* Al2CO (I-42d), S substituting for O, 1 in 8: MS2 (remark: doubtful: it includes the strain energy of another functional's geometry) substitution energy 4.19 eV
* Sc5As2Se2 (Cmce), Lu substituting for Sc (next to 4 As and 2 Se), 1 in 20: rev-vdW-DF2 (remark: doubtful: it includes the strain energy of another functional's geometry) substitution energy 0.47 eV
* Ag5In (R3m), Hg_{In}, substitution level 1/4: DFT-r2SCAN (remark: doubtful) substitution energy 0.00 eV
* Zr3InN (Cmcm), O_{N}, substitution level 1/6: DFT-HSE06 substitution energy -1.35 eV